Simulation summary

- pristine β-Ga2O3(010), surface Ga atom (bonded to 3 O, and to F of the adsorbate; 0.1 Å below the adsorbate-free surface's top heavy atom; one of 2 alike) beside reacted WF6 (split into F5W (on Ga and O) and F (on Ga)), 0.73 nm⁻² coverage: PBEsol ΔSCF on r²SCAN+rVV10 geometries (remark: its lab check passed, but had no case like this; the surface is metastable, as it has a lower form; other products may be lower) Ga 2p3/2 chemical shift referenced to the substrate's own Ga 2p3/2 line 0.13 eV
- bare GaN(10-10), surface Ga atom (bonded to 3 N, and to N of the adsorbate; level with the adsorbate-free surface's top heavy atom; Ga-N 1.91 to 1.96 Å, Ga-adsorbate N 2.03 Å) beside the adsorbed product of the step NH3 → NH2* + H* (NH3 dissociates at a bond to H), coverage 1.01 per nm²: PBEsol ΔSCF on r²SCAN+rVV10 geometries (remark: its lab check passed, but had no case like this; the product may have lower forms) Ga 2p3/2 chemical shift referenced to the substrate's own Ga 2p3/2 line 0.75 eV